RPBE//r²SCAN+rVV10 gives the reaction SiHCl(g) + H* → SiH2Cl* (insertion in a surface bond) at a surface Si atom at a step's edge on stepped H-covered Si(001)-(2×1) with SB steps of the nonrebonded type (4.73 nm² supercell) (remark: not checked against measurements) a ΔE‡ (from the adsorbed state) of 0.24 eV, an energy of the transition state above the separated reactants of 0.11 eV and an energy barrier of the reverse step of 1.64 eV.

r²SCAN+rVV10 predicts that the reaction PH3 → PH2* + H* (with the H going to the surface's O) on amorphous Al2O3 with 7.2 OH per nm² (1.11 nm² cell) (remark: this method missed its lab check on barriers; includes a surface proton's move; one patch of a glass that a learned potential made; other bonds change too; the slab has a lower form) has a barrier height measured from the adsorbed state of 1.32 eV.